Calculated properties

crystal	space group	method	mean atomic volume [Å3/atom]
Ca3PbGe2O8	C2	DFT-r2SCAN	14.5